Calculated properties

Calculations on ScBiSb2Se2Te4 in Pm (+1% biaxial strain in the (010) plane) with r²SCAN+D3(BJ) yield a calculated band gap of 0.84 eV.
Calculations on orthorhombic ordered Cs0.6Li0.4Br in Imm2 with PBEsol yield a calculated band gap of 4.30 eV.
With HSE06, we obtain for tetragonal Pd2PtAu in P4/mmm (in the Pd2CoAu lattice) a calculated band gap of 0.00 eV.
Calculations on V3Zn6Al2Ga in C2/m (at 8 GPa) with HISS yield a calculated band gap of 0.00 eV.
With HSE06, we obtain for orthorhombic ordered In0.5Al0.5Bi in Pmmn (in the InAlSb2 lattice) (remark: doubtful: it relaxed to a cell whose proportions differ from the given one's by over 8%) a calculated band gap of 0.00 eV.
With TPSS, we obtain for tetragonal ordered PdIn0.5Al0.5 in P4/mmm a calculated band gap of 0.00 eV.
With LDA, we obtain for rock-salt scandium monophosphide in Fm-3m a calculated band gap of 0.00 eV. Measurements on ScP (Fm-3m) find a band gap of 1.1 eV (p to d gap).
With HSE06, we obtain for orthorhombic BaSrAg2Ga6 in Amm2 a calculated band gap of 0.00 eV.